Calculated properties

When Rb10Au4Se in R-3m, no. 166 is calculated with r2SCAN, the volume is 46.8 Å³/atom.

When Y8CuAl2 in C2/m, no. 12 is calculated with r2SCAN, the volume is 27.5 Å³/atom.

We ran r2SCAN on AcPd2Al3 in P6/mmm and found that its volume is 19.4 Å³/atom.

We ran r²SCAN+rVV10 on Sr2NiP in R3m, no. 160 and found that its volume is 28.0 Å³/atom.